Calculated properties

- MoO12Sc6 (space group No. 148), Sn-on-Sc substitution, 1 of 18 replaced: hybrid DFT (HSE06) lattice constant a 9.255 Å, lattice parameter c 8.703 Å, average of the 6 shortest interatomic distances from the doping site 2.089 Å, lattice volume change on a per-atom basis 0.242 %